DFT results

Ga3Ir2Pd in P4/mmm was studied in r²SCAN, where its volume equals 14 Å³/atom.

Within PBEsol+SOC, Lu2MgO6Rh in R-3 is found to have a density of states within about 0.2 eV of the Fermi level of 0.535 states/eV per atom, a largest spin moment on one atom of 0.399 μB and a largest orbital moment on one atom, in size of 0.102 μB.